According to G0W0@ωB97X-D3(BJ)//ωB97X-D3(BJ), gaseous BOI (name: iodooxoboron) (remark: not checked against measurements) has a binding energy of occupied level 5 counted down from the HOMO, degenerate levels counted once of 23.0 eV and a binding energy of occupied level 6 counted down from the HOMO, degenerate levels counted once of 30.8 eV.